Calculations on MgRhPdCu (F-43m, cubic) with r2SCAN yield a rhodium 4d occupation number per atom of 8.8, a DOS-weighted average of E − EF over occupied Rh 4d states of -1.74 eV, a palladium 4d occupation number per atom of 9.5, a DOS-weighted average of E − EF over occupied Pd 4d states of -2.83 eV, a copper 3d occupation number per atom of 9.7 and a DOS-weighted average of E − EF over occupied Cu 3d states of -2.19 eV.

With r2SCAN, we obtain for Y₆ZnIn (I4/mmm, tetragonal) an yttrium 4d occupation number per atom of 2.1, a DOS-weighted average of E − EF over occupied Y 4d states of -1.14 eV, a zinc 3d occupation number per atom of 10, a DOS-weighted average of E − EF over occupied Zn 3d states of -7.15 eV, an indium 5s occupation number per atom of 1.2 and a DOS-weighted average of E − EF over occupied In 5s states of -5.82 eV.

With r2SCAN, we obtain for Au5Ge2Sb2 (C2/m) an antimony 5s occupation number per atom of 1.8, a DOS-weighted average of E − EF over occupied Sb 5s states of -9.34 eV, an antimony 5p occupation number per atom of 3.4 and a DOS-weighted average of E − EF over occupied Sb 5p states of -3.54 eV.

Calculations on CeCo₂CmO₆ (P2₁, monoclinic) with r2SCAN+U yield a per-atom curium 6d orbital population (occupied states) of 1.2, a centre of the filled Cm 6d band with respect to the valence band maximum of -3.55 eV, a per-atom curium 5f orbital population (occupied states) of 7.1, a centre of the filled Cm 5f band with respect to the valence band maximum of -1.02 eV, an oxygen 2p occupation number per atom of 4.9 and a barycentre of the filled part of the O 2p band referenced to the valence band edge Ev of -2.98 eV.

With r2SCAN, we obtain for LaPtCuGe₂ (P4/nmm, tetragonal) a lanthanum 5d occupation number per atom of 2.2, a DOS-weighted average of E − EF over occupied La 5d states of -2.69 eV, a lanthanum 4f occupation number per atom of 0.2, a DOS-weighted average of E − EF over occupied La 4f states of -1.88 eV, a platinum 5d occupation number per atom of 8.9 and a DOS-weighted average of E − EF over occupied Pt 5d states of -4.11 eV.

Calculations on HfZr2Ni4Bi2Sb2 (I-42m) with r2SCAN yield a hafnium 5d occupation number per atom of 3.1, a barycentre of the filled part of the Hf 5d band referenced to the valence band edge Ev of -2.29 eV, a zirconium 4d occupation number per atom of 3.2, a barycentre of the filled part of the Zr 4d band referenced to the valence band edge Ev of -2.24 eV, a nickel 3d occupation number per atom of 8.9 and a barycentre of the filled part of the Ni 3d band referenced to the valence band edge Ev of -1.87 eV.

Calculations on La₂FeRh₃As₄ (P-4m2, tetragonal) with r2SCAN yield a rhodium 4d occupation number per atom of 8.3, a DOS-weighted average of E − EF over occupied Rh 4d states of -2.83 eV, an arsenic 4s occupation number per atom of 1.5, a DOS-weighted average of E − EF over occupied As 4s states of -11.81 eV, an arsenic 4p occupation number per atom of 3.5 and a DOS-weighted average of E − EF over occupied As 4p states of -4.10 eV.

With r2SCAN, we obtain for Na4TaN3 (Ibca) a tantalum 5d occupation number per atom of 2.9, a barycentre of the filled part of the Ta 5d band referenced to the valence band edge Ev of -2.42 eV, a nitrogen 2p occupation number per atom of 4.4 and a barycentre of the filled part of the N 2p band referenced to the valence band edge Ev of -1.44 eV.

With r2SCAN, we obtain for Y₃Ni₂Ga₉ (Immm, orthorhombic) an yttrium 4d occupation number per atom of 2.2, a DOS-weighted average of E − EF over occupied Y 4d states of -2.56 eV, a nickel 3d occupation number per atom of 8.9, a DOS-weighted average of E − EF over occupied Ni 3d states of -1.97 eV, a gallium 4s occupation number per atom of 1.0 and a DOS-weighted average of E − EF over occupied Ga 4s states of -7.06 eV.

With r2SCAN, we obtain for Y₂Co₃Ga (P6₃/mmc, hexagonal) a gallium 4p occupation number per atom of 2.7 and a DOS-weighted average of E − EF over occupied Ga 4p states of -2.59 eV.

Calculations on La2Pd5Cu2Ag (P4/mbm) with r2SCAN yield a lanthanum 5d occupation number per atom of 2.1, a DOS-weighted average of E − EF over occupied La 5d states of -3.28 eV, a lanthanum 4f occupation number per atom of 0.2, a DOS-weighted average of E − EF over occupied La 4f states of -2.59 eV, a palladium 4d occupation number per atom of 9.3 and a DOS-weighted average of E − EF over occupied Pd 4d states of -3.05 eV.

Calculations on Sr₂Cu₁₂Zn₅ (R-3m, rhombohedral) with r2SCAN yield a copper 3d occupation number per atom of 9.8, a DOS-weighted average of E − EF over occupied Cu 3d states of -3.05 eV, a zinc 3d occupation number per atom of 10 and a DOS-weighted average of E − EF over occupied Zn 3d states of -7.68 eV.

Calculations on Heusler LuNi₂Sn (Fm-3m, cubic) with r2SCAN yield a lutetium 5d occupation number per atom of 2.5, a DOS-weighted average of E − EF over occupied Lu 5d states of -3.06 eV, a lutetium 4f occupation number per atom of 14, a DOS-weighted average of E − EF over occupied Lu 4f states of -4.47 eV, a nickel 3d occupation number per atom of 8.9 and a DOS-weighted average of E − EF over occupied Ni 3d states of -1.81 eV.

With r2SCAN+rVV10, we obtain for Cs₂Tl₁₂O₇ (P-3, trigonal) a cesium 5p occupation number per atom of 5.8, a barycentre of the filled part of the Cs 5p band referenced to the valence band edge Ev of -8.32 eV, a thallium 6s occupation number per atom of 1.6, a barycentre of the filled part of the Tl 6s band referenced to the valence band edge Ev of -4.11 eV, a thallium 6p occupation number per atom of 1.0 and a barycentre of the filled part of the Tl 6p band referenced to the valence band edge Ev of -2.67 eV.

With r2SCAN, we obtain for Ti₆NbMo₂ (P-3m1, trigonal) a titanium 3d occupation number per atom of 2.9, a DOS-weighted average of E − EF over occupied Ti 3d states of -1.34 eV, a niobium 4d occupation number per atom of 4.6, a DOS-weighted average of E − EF over occupied Nb 4d states of -1.41 eV, a molybdenum 4d occupation number per atom of 5.5 and a DOS-weighted average of E − EF over occupied Mo 4d states of -1.97 eV.

With r2SCAN, we obtain for CuAlSi (F-43m, cubic) a copper 3d occupation number per atom of 9.6, a DOS-weighted average of E − EF over occupied Cu 3d states of -5.04 eV, an aluminum 3p occupation number per atom of 2.1, a DOS-weighted average of E − EF over occupied Al 3p states of -5.24 eV, a silicon 3p occupation number per atom of 3.1 and a DOS-weighted average of E − EF over occupied Si 3p states of -4.21 eV.